Q: What does EAM (force field) give for the Pt-Ag compound PtAg3 (Pm-3m) (+1% uniaxial strain parallel to [111])?
A: The strain energy per atom is 0.800 meV atom⁻¹ and the uniaxial tensile stress (negative in compression) is 1.585 GPa.

Q: What does r2SCAN+rVV10 give for Sn2Ge3S2Se3 (R3m) (-2.25% uniaxial strain along [0001], other dimensions held)?
A: The strain energy per atom is 1.411 meV atom⁻¹ and the uniaxial tensile stress (negative in compression) is -0.920 GPa.